Calculated properties

cubic Bi$_4$Sn$_3$ [P$\bar{4}$3m], under 2 GPa / PBEsol / volume per atom 34.6 Å³/atom
CaMgGe [P-62m] / SOGGA11 / lowest ω$_{opt}$(Γ) (< 0 if imaginary) 76.46 1/cm / lowest photon energy hν with α ≥ 10 μm⁻¹ 1.502 eV / 589 nm reflectivity 57.36 % / refractive index at 589 nm 4.516 / extinction coefficient κ (λ = 589 nm) 3.456 / refractive index at 193 nm 0.843